First-principles data

DFT (PBEsol) run on (101) surface of α-cristobalite SiO2 with 4.9 Q³ silanols/nm², band of the twist of SiH2 bonded to Cl and O (one mode per cell) at the reacting site after the step O-SiMe3* + SiH2Cl2 → O-SiH2Cl* + SiMe3Cl (earlier: SiMe3(NMe2) binds at O-H and loses NMe2 as HNMe2), A_cell = 1.6 nm² (remark: not checked against measurements; the product may have lower forms; rough, from few k-points) finished: sum of the two in-plane components of the infrared intensity per cell = 250 km/mol